DFT results

Crystal	Space group	Case	Functional	Result	observed
tetragonal RuCuBe₂	P4/mmm, No. 123	-	r2SCAN meta-GGA	crystal density 7.39 g/cm3; cohesive energy E_c 4.63 eV/atom; N(E_F) 0.441 per eV per atom	-
orthorhombic TlCuO₂	Cmcm, No. 63	-	HSE06 hybrid DFT	theoretical minimum direct energy gap 1.87 eV	-
BaSnP2Se6	P21	-	r²SCAN+rVV10	V/N 27.5 Å³ per atom	-
SrSn3	R3m	-	r2SCAN meta-GGA	V/N 29.4 Å³ per atom	-
tetragonal LiPt₂In₄	P4/mmm, No. 123	-	r2SCAN meta-GGA	crystal density 10.48 g/cm3; energy relative to competing phases 8 meV/atom; cohesive energy E_c 3.83 eV/atom; N(E_F) 0.28 per eV per atom	-
orthorhombic RbAuTe	Pmma, No. 51	-	r²SCAN, of the electrons alone	refractive index n 2.188	-
hexagonal LaAcF₆	P6̄m2, No. 187	-	DD-r²SCANH with spin-orbit coupling	DD-r²SCANH direct–fundamental gap difference E_g,dir − E_g 0.00 eV	-
PSeBr	P21/c	-	r²SCAN+D4	net magnetic moment μ 0.00 μB/atom	-
monoclinic Li₃ZnSbO₅	Cm, No. 8	-	HSE06 hybrid DFT	theoretical minimum direct energy gap 3.22 eV	-
orthorhombic AgBiSbAs₅P₈	Pnma, No. 62	-	r2SCAN meta-GGA	V/N 24.4 Å³ per atom	-
trigonal Ca₂(O₂)F₂	P3̄m1, No. 164	-	r2SCAN meta-GGA	V/N 13.6 Å³ per atom	-
Hf₂SnN MAX phase	-	-	DFT (PBEsol)	net magnetic moment μ 0.00 μB/atom	-
cubic LuScRu₂	Fm3̄m, No. 225	-	r2SCAN meta-GGA	theoretical E_gap 0.00 eV	-
cubic AgBiS₂	Fd3̄m, No. 227	-	r²SCAN+rVV10	electron density-of-states effective mass 1.11 m₀; effective electron mass m_n* in the direction of lowest mass 0.27 m₀; electron effective mass in the heaviest direction 0.27 m₀; energy separation to the next conduction band at the CBM 0.23 eV; m*_DOS,h 2.67 m₀; hole effective mass in the lightest direction 0.44 m₀	-
cubic RbSrBi₂O₆	Fm3̄m, No. 225	wavelength: 633, thickness: 10	DFT (PBE)	smallest principal value of ħω_p 3.70 eV; optical transmission window width above the lowest-energy plasmon 0.00 eV; R(633 nm) 12 %; −ε_1/ε_2 at 633 nm 0.00; lightness L* 42; a* (+ red, − green) -1	-
orthorhombic LaI₃	Cmcm, No. 63	-	a calculation of effective masses (r²SCAN on HSE06+D3's structure, without spin-orbit coupling)	hole effective mass in the lightest direction 0.29 m₀; effective hole mass m_h* along the direction of largest mass 1.51 m₀; splitting between the top two valence bands at the VBM 0.40 eV; smallest vertical gap to the next band up among states near the conduction band edge 0.27 eV; minimum splitting between the top two valence bands near the VBM 0.31 eV; splitting between the spin-up and spin-down conduction band minima 0.00 eV	-
hexagonal Zr₄Re₃	P6/mmm, No. 191	-	r2SCAN meta-GGA	Drude plasma frequency calculated with r2SCAN 3.78 eV; 300 K resistivity of 8-nm-wide square nanowires calculated with the r²SCAN functional 45.1 μΩ cm; phonon-limited resistivity at 77 K from the Ziman formula (r2SCAN) 6.08 μΩ cm; r2SCAN relative temperature coefficient of the electron-phonon resistivity, d(ln ρ)/dT, at room temperature 0.36 % per K; Drude mean free time of electrons at room temperature from the r2SCAN functional 9.4 fs; resistivity ratio of the least conductive to the most conductive direction at the r2SCAN level 1.9	-
SrCuAs	P63/mmc	-	r²SCAN+rVV10	formation energy per atom -0.95 eV/atom	-
FeRhO3	R-3	-	r²SCAN+U	formation energy per atom -1.30 eV/atom	-
cubic KBF₄	F4̄3m, No. 216	-	r²SCAN+rVV10	crystal density 2.34 g/cm3; energy relative to competing phases 69 meV/atom; cohesive energy E_c 5.01 eV/atom	KBF4 (Pnma): density 2.505 g/cm³ (293 K)
cubic NaLi₂Sb	Fm3̄m, No. 225	-	r²SCAN+rVV10	static ε_r 14.7	-
monoclinic TaSCl₂	C2/m, No. 12	-	HSE06 hybrid DFT	theoretical E_gap 0.43 eV	-
rhombohedral Ba₈Pd₃	R3̄, No. 148	-	r2SCAN meta-GGA	crystal density 4.63 g/cm3; energy relative to competing phases 51 meV/atom; cohesive energy E_c 2.93 eV/atom; N(E_F) 0.61 per eV per atom	-
Li2TbTl	Fm-3m	temperature: 300	a constant relaxation time in PBEsol with spin-orbit coupling	undoped Seebeck coefficient at room temperature -19 μV/K	-
K4CaZnO4	I222	-	HSE06 hybrid DFT	theoretical minimum direct energy gap 3.68 eV; crystal density 2.94 g/cm3	-
MgPt2Al2	P-3m1	wavelength: 633, thickness: 10	DFT (PBE)	smallest principal value of ħω_p 5.89 eV; R(633 nm) 44 %; −ε_1/ε_2 at 633 nm 0.14; lightness L* 72; a* (+ red, − green) -2; b* (yellowness/blueness) -9	-
tetragonal LiScSe₂	I4₁/amd, No. 141	-	r2SCAN meta-GGA	theoretical minimum direct energy gap 1.28 eV	-
tetragonal TaNbS	P4/nmm, No. 129	-	r²SCAN+rVV10	V/N 16.9 Å³ per atom	-
orthorhombic MnFe₄CoSi₂	Pmm2, No. 25	-	r2SCAN meta-GGA	net magnetic moment μ 0.00 μB/atom	-
orthorhombic Ba₂HgAs₂	Cmc2₁, No. 36	-	HSE06 hybrid DFT	theoretical minimum direct energy gap 0.64 eV	-
hexagonal Lu₃Si₅H	P6̄2m, No. 189	-	r2SCAN meta-GGA	bulk resistivity at room temperature 29.7 μΩ cm	-
SmCo2Si2	I4/mmm	-	r2SCAN meta-GGA	V/N 14.9 Å³ per atom	-